Y2Sb [Pnma, orthorhombic], (0 1 0) facet, film thickness 8.6 Å / r²SCAN / γ_surf: 1.06 J/m2
RhCo8 [I4/mmm], (100) surface, 11.2 Å film / GGA-PBEsol / γ_surf: 2.81 J/m2
Pb2Sn4S3Se3 [P-3m1, trigonal], (10-10) facet, film thickness 10.8 Å / r²SCAN+rVV10 / γ_surf: 0.42 J/m2
VMoN2 [P-6m2, hexagonal], (11-20) facet, film thickness 8.4 Å / HSE12s (remark: doubtful: it includes the strain energy of another functional's geometry) / γ_surf: 2.74 J/m2
Co4PtAl5 [P4/mmm, tetragonal], (1 1 0) facet, film thickness 4.0 Å / GGA-PBEsol / γ_surf: 2.34 J/m2
Zr4CoPt [I422, tetragonal], (1 0 0) facet, film thickness 9.7 Å / r²SCAN / γ_surf: 1.90 J/m2
Cu3Sn [P6_3/mmc, hexagonal], (11-20) facet, film thickness 8.2 Å / PET-OMat-S (machine-learned potential) / γ_surf: 0.98 J/m2
MgZrCo [Cmcm], (110) surface, 12.4 Å film / r²SCAN / γ_surf: 1.70 J/m2
Ga3Al2P3Sb2 [R3m, rhombohedral], (11-20) facet, film thickness 8.1 Å / HSE (remark: doubtful: it includes the strain energy of another functional's geometry) / γ_surf: 0.58 J/m2
MgZrPdAg [F-43m, cubic], (1 1 0) facet, film thickness 13.9 Å / GGA-PBEsol / γ_surf: 1.39 J/m2
Y2Sc4Sn3O2 [I4/mmm], (101) surface, 12.8 Å film / vdW-DF2 (remark: doubtful: it includes the strain energy of another functional's geometry) / γ_surf: 0.97 J/m2
MgZrSb [P4/nmm, tetragonal], (1 0 0) facet, film thickness 10.8 Å / HSE (remark: doubtful: it includes the strain energy of another functional's geometry) / γ_surf: 1.22 J/m2